rev-vdW-DF2 run on Ni(cyclo[CCHCHCHCH])Cp adsorbed on Al-terminated Ni2Al3(10-11) finished: shortest Ni–Al bond length between adsorbate and surface = 2.37 Å, shortest C–Al bond length between adsorbate and surface = 2.07 Å, longest C–C bond in the adsorbed species = 1.53 Å, largest Ni-C bond length inside the adsorbate = 2.19 Å